With hybrid DFT (HSE06), we obtain for Mn2SrF6(010) surface in C2/m (4.1 Å thick film) (remark: not the ground state) a magnetization M of 1.11 μB per atom.

Calculations on a (110) surface slab of Fe2MnGe (approximately 8 Å thick) with hybrid DFT (HSE06) yield a magnetization M of 2.25 μB per atom.

With hybrid DFT (HSE06), we obtain for a (110) film of Cs2Rh2NiS4 (about 8 Å thick (on the ordered crystal's own axes), with Te for the outermost S) a magnetization M of 0.22 μB per atom.

Calculations on Pt8Cr2V in Immm with hybrid DFT (HSE06) yield a magnetization M of 0.64 μB per atom.

With rev-vdW-DF2, we obtain for MnRhSe4 in P2/m a magnetization M of 0.46 μB per atom.

With DFT (r2SCAN), we obtain for AlMn(101) surface in P4/mmm (6.4 Å thick film) a magnetization M of 1.50 μB per atom.

Calculations on L12 Al3U with DFT (LDA) (remark: not the ground state) yield a magnetization M of 0.52 μB per atom.

Calculations on Ir4Mn(110) surface in I4/m (4.2 Å thick film) with DFT (PBEsol) (remark: not the ground state) yield a magnetization M of 0.63 μB per atom.